First-principles data

When amorphous Ta87Ba13 oxide is calculated with r²SCAN with HSE06's shift (remark: a learned potential made the glass), the computed Tauc gap is 4.602 eV and the index of refraction at 633 nm is 2.084.
When interstitial chlorine (Cl_i) in melt-quenched amorphous hafnium-silicon-oxygen (16.7 at.% Hf, 16.7 at.% Si and 66.7 at.% O) (mean over sites) is calculated with HSE06 hybrid DFT (remark: this method missed its lab check; a learned potential made the glass; only 1 of 6 sites gave a value), the unrelaxed charge transition level from E_VBM, 0 → +1 in the 0 geometry is -0.52 eV and the unrelaxed charge transition level, energy below E_CBM, 0 → +1 in the 0 geometry is 6.45 eV.
When melt-quenched amorphous aluminum silicon oxynitride (Al0.58Si0.42O1.286N0.282) is calculated with r²SCAN+rVV10 (remark: a learned potential made the glass), the optical dielectric constant is 2.80 and the εs is 7.02.
When melt-quenched amorphous In0.51Ge0.22Si0.14Zn0.13Ox is calculated with r²SCAN+rVV10 (remark: a learned potential made the glass), the average Born effective charge of Ge is 3.44 e, the average Born effective charge of In is 3.26 e, the average Born effective charge of O is -1.95 e, the average Born effective charge of Si is 3.25 e and the average Born effective charge of Zn is 2.16 e.